Computed values

Ta₂AuLiO₆ (#146); SevenNet-l3i5 (machine-learned potential) (remark: without LO-TO splitting); maximum zone-center phonon frequency (no LO-TO splitting): 847 1/cm
NbSi (#65); WC (remark: without LO-TO splitting); maximum zone-center phonon frequency (no LO-TO splitting): 407 1/cm
TaK₂SbO₆ (#148), cell parameters taken from Ag₂TaSbO₆; DFT (PBE) (remark: without LO-TO splitting); maximum zone-center phonon frequency (no LO-TO splitting): 920 1/cm
Ti₂Ni (#225), cell parameters taken from NiCu₂; EAM (force field) (remark: without LO-TO splitting); maximum zone-center phonon frequency (no LO-TO splitting): 349 1/cm